The (110) surface plane of NbHoBa2O6 in Fm-3m (slab thickness = 11.9 Å) was studied in HSE, where its electron affinity equals 2.45 eV. Within GGA-PBEsol, In2PtPd3Ca4 in P1 is found to have a volume of 22.3 Å³/atom. The (010) surface plane of Si2GeN4 in P21/m (slab thickness = 5.9 Å) was studied in r²SCAN, where its ionization energy equals 6.37 eV. Silver replacing platinum (next to 4 Mg and 8 Pt) in Pt3Mg in Cmmm (2.78% Ag substitution) was studied in HISS, where its density of states within about 0.4 eV of the Fermi level equals 0.463 states/eV per atom.